DFT results

According to transition-state theory on optB88-vdW//r²SCAN+rVV10 (no better than guessing on published processes), the initial uptake of SiHCl3 with no inhibitor on bare Si(100), with buckled dimers (p(2×2)) versus dried amorphous SiO2, with strained, exposed Si and 1.4 free OH per nm² (precursor partial pressure 10 Pa) (remark: r2SCAN+rVV10 missed its lab check on sticking probabilities; first steps on ideal surfaces, not a film's selectivity; one patch of a glass that a learned potential made; the limits are for a further step that takes 1 s or no time; the slab has a lower form; this approach missed its lab check on selectivity; uptake on dried SiO2 may be too high) has a low end of the range for log10 of the rate of uptake on bare silicon normalised to that on dried SiO₂ at 400 °C of 0.5, a low end of the range for log10 of the rate of uptake on bare silicon normalised to that on dried SiO₂ at 500 °C of 0.5, a low end of the range for log10 of the rate of uptake on bare silicon normalised to that on dried SiO₂ at 600 °C of 0.2, an upper bound on log10 of the uptake rate ratio of bare Si to dried SiO₂ at 400 °C of 3.4, an upper bound on log10 of the uptake rate ratio of bare Si to dried SiO₂ at 500 °C of 3.8 and an upper bound on log10 of the uptake rate ratio of bare Si to dried SiO₂ at 600 °C of 3.1.